Crystal  Symmetry  System  Functional  Remark  Result
N₆NbTa₅(101̄0) surface  P6̄2m, no. 189  d_slab = 9.0 Å  rev-vdW-DF2  doubtful: it includes the strain energy of another functional's geometry  surface energy per unit area 3.6 J/m²
MoTe₂  P2₁/m, no. 11  sheet, 1L nanosheet  PBE+D3(BJ)  -  cleavage energy E_cl 0.6 J/m²
NTi(110) surface  -  d_slab = 5.9 Å  PET-OMAD-S (machine-learned potential)  -  surface energy per unit area 3.1 J/m²
NaLiSb2Se4  Cm  (010) surface, 11.5 Å film  HSE06@PBE  -  calculated band gap 0.9 eV
InGaSe2  Pm  -  PBE+D3(BJ)  -  a-axis lattice constant 8.456 angstrom; b lattice parameter 3.892 angstrom; lattice parameter c 13.52 angstrom; calculated density 5.304 g/cm3; mean nearest-neighbour distance 2.531 angstrom; conventional unit-cell parameter β 105.5 deg
HfZrTaNb2N5  Imm2  -  GGA-PBE  -  density of electronic states g(E) within roughly 0.4 eV on either side of the Fermi level 0.386 states/eV per atom
lautite (CuAsS)  Pnma  -  PBE+D3(BJ)  -  density of electronic states g(E) within roughly 0.4 eV on either side of the Fermi level 0.104 states/eV per atom
Mo₃P₅TaW  P3m1, no. 156  neutral molybdenum-on-phosphorus antisite (site 4 of 5), pure-element reservoirs, 30-atom supercell  DFT-LDA  -  formation energy E_f 4.8 eV